Formula	Space group	System	Method	Remark	Result
Ni(CO) adsorbed on Si-terminated NiSi2(111) precovered with 10.4 Si per nm²	-	1.15 nm² cell	optB88-vdW//rev-vdW-DF2	the same calculation in rev-vdW-DF2 missed its lab check on clean surfaces	E<sub>form</sub> using solid Ni and CH<sub>4</sub>, H<sub>2</sub>O and H<sub>2</sub> gases as references 1.10 eV; change in adsorbate binding energy from the clean surface (positive = weakened, negative = strengthened) 0.20 eV
interstitial hydrogen near the interfaces of SiO<sub>2</sub> with the two polar faces of Al<sub>0.25</sub>Ga<sub>0.75</sub>N	-	3.4 Å into the Al0.25Ga0.75N from interface 1, the metal face, (0001), of Al0.25Ga0.75N against SiO2, bonded to 1 N at charge +1, bonded to 2 Al + 1 Ga at charge -1, Fermi level at the VBM of Al0.25Ga0.75N, against H2 molecules	HSE06	one site in one model; the H stays a proton, with its electrons on the stack's own atoms; not checked against measurements	formation energy of the defect with charge q = 0 2.65 eV
adsorbed atomic H on Al-terminated RuAl(100) precovered with 3.7 × 10¹⁴ I atoms/cm²	-	surface cell area 1.07 nm²	optB88-vdW//rev-vdW-DF2	the same calculation in rev-vdW-DF2 missed its lab check on clean surfaces	formation energy E<sub>f</sub> with respect to gaseous H<sub>2</sub> -0.13 eV; change in adsorbate binding energy from the clean surface (positive = weakened, negative = strengthened) 0.12 eV
CHCC(O)CHCHCC adsorbed on Rh(100)	-	-	rev-vdW-DF2	this method missed its lab check	formation energy w.r.t. CH<sub>4</sub>(g) + H<sub>2</sub>O(g) + H<sub>2</sub>(g) 7.38 eV
Si_Al near the a-Al<sub>2</sub>O<sub>3</sub>/a-InGa<sub>3</sub>Zn<sub>2</sub>O<sub>8</sub> interface	-	5.0 Å into the amorphous Al2O3 from interface 2, at a site bonded to 5 O, Fermi level at the VBM of amorphous InGa3Zn2O8, against Si and fcc Al	HISS	one site in one model; a hybrid's energy for a metal is a doubtful reference; not checked against measurements	formation energy of the defect with charge q = +1 -1.72 eV
Cp adsorbed on Al/Cu-terminated θ-CuAl2(101)	-	-	optB88-vdW//rev-vdW-DF2	the same calculation in rev-vdW-DF2 missed its lab check	E<sub>f</sub> (vs. CH<sub>4</sub>(g), H<sub>2</sub>(g)) 5.15 eV
RhSi	Pnma	neutral rhodium vacancy (V<sub>Rh</sub>), Δμ<sub>i</sub> ≤ 0 and vacancy E<sub>f</sub> ≥ 0 as the only bounds on the rich limits, no limits from other compounds	r2SCAN	not checked against measurements	defect formation energy (Rh-rich) 2.96 eV; defect formation energy (Si-rich) 1.27 eV
interstitial O in a-InGaZnO<sub>4</sub> at a reduced density of 5.53 g/cm³	-	site hosting a peroxo group at defect charge 0, one O neighboring Zn at 1.96 Å and In at 2.13 Å, its partner three In at 2.18, 2.24 and 2.33 Å, Fermi level at the bottom of the conduction band, with respect to 1/2 O<sub>2</sub>	HSE06	a learned potential made the glass; not checked against measurements, and a related check on crystals missed; one site in one model; includes a lasting rearrangement of the glass	formation energy at charge -2 -1.29 eV
CH<sub>3</sub>O adsorbed on the (211) surface of iridium precovered with 1.6 hfac per nm²	-	1.82 nm² cell, hfac: hexafluoroacetylacetonate	r²SCAN+rVV10//rev-vdW-DF2	the same calculation in rev-vdW-DF2 missed its lab check on clean surfaces	formation energy w.r.t. CH<sub>4</sub>(g) + H<sub>2</sub>O(g) + H<sub>2</sub>(g) 0.02 eV
C adatom on the Mo(110) surface with an initial Br areal density of 6.2 nm⁻²	-	surface cell area 1.12 nm²	optB88-vdW//rev-vdW-DF2	the same calculation in rev-vdW-DF2 missed its lab check on clean surfaces	E<sub>f</sub> (vs. CH<sub>4</sub>(g), H<sub>2</sub>(g)) 1.04 eV; change in adsorbate binding energy from the clean surface (positive = weakened, negative = strengthened) 0.12 eV
oxygen vacancy near the a-La<sub>2</sub>O<sub>3</sub>/a-SiO<sub>2</sub> interface	-	d = 0.3 Å from interface 1 into a-SiO<sub>2</sub>, first shell 2 La / 1 Si, E<sub>F</sub> = E<sub>V</sub> (a-La<sub>2</sub>O<sub>3</sub>), μ ref. O<sub>2</sub> molecule	r2SCAN	one site in one model; not converged with the cell's size; not checked against measurements	formation energy of the defect with charge q = +2 2.31 eV
Si vacancy defect near the (111) Si/Si<sub>3</sub>N<sub>4</sub> interface	-	0.7 Å into the Si from interface 1, at a site bonded to 1 N + 3 Si, Fermi level at the VBM of Si, against Si	HSE06	one site in one model; not checked against measurements	formation energy of the defect with charge q = -2 6.03 eV
interstitial F in amorphous In-Zn oxide (In:Zn = 2:1)	-	at a site where it rests at charge -1 as a fluoride ion, with F bonded to Zn at 2.16 Å, In at 2.25 Å, In at 2.35 Å, Fermi level at the conduction band minimum, against ½F2	HSE06 (relaxed in HSE06)	a learned potential made the glass; not checked against measurements; one site in one model; includes a lasting rearrangement of the glass	formation energy at charge -1 -2.99 eV
interstitial O near the interface of amorphous Hf0.5Zr0.5O2 on amorphous SiO2	-	5.8 Å into the amorphous Hf0.5Zr0.5O2 from interface 2, bonded to 2 O at charge +2, bonded to 1 Hf + 2 Zr at charge -2, Fermi level at the VBM of amorphous Hf0.5Zr0.5O2, against O2 molecules	HSE06	one site in one model; not checked against measurements	formation energy of the defect with charge q = 0 0.88 eV
interstitial H near the Ge(111)/GeO<sub>2</sub> interface	-	2.2 Å into the amorphous GeO2 from interface 1, bonded to 1 O at charge +1, bonded to 1 O at charge -1, Fermi level at the VBM of Ge, against H2 molecules	HISS	one site in one model; the H stays a proton, with its electrons on the stack's own atoms; not checked against measurements	formation energy of the defect with charge q = 0 0.67 eV
a Ge vacancy near the interface of SiO2 on Si0.5Ge0.5(001) strained to Si	-	6.2 Å into the Si0.5Ge0.5 from interface 2, at a site bonded to 2 Ge + 2 Si, Fermi level at the VBM of Si0.5Ge0.5, against Ge	r2SCAN	one site in one model; a nearby site is lower; a lower state of another sort isn't counted; not checked against measurements	formation energy of the defect with charge q = -3 4.42 eV